Computed values

According to DFT-r2SCAN, monoclinic Mo5Pt3Ni2 in Cm (10 GPa) has an average volume per atom of 13.9 Å3/atom.

At the DFT-PBEsol level, orthorhombic Co3B2 in Imma shows an average volume per atom of 8.7 Å3/atom.

At the DFT-PBEsol level, trigonal Hg3Zn5S6Se2 in P3m1 ((0001) biaxial strain, ε = -0.8%) shows an average volume per atom of 21.9 Å3/atom.

At the DFT-PBEsol level, tetragonal Co5PtNi2 in I4/mmm shows an average volume per atom of 11.1 Å3/atom.